When ordered ZnS$_{0.4}$Se$_{0.4}$Te$_{0.2}$ [P$\bar{1}$] is calculated with PET-OMAD-S (machine-learned potential), the lowest ω$_{opt}$(Γ) (< 0 if imaginary) is -49.76 1/cm. We ran PBEsol on ordered Y$_4$FeIn$_{0.5}$Ga$_{2.5}$ [I4/mmm] and found that its lowest ω$_{opt}$(Γ) (< 0 if imaginary) is 53.58 1/cm.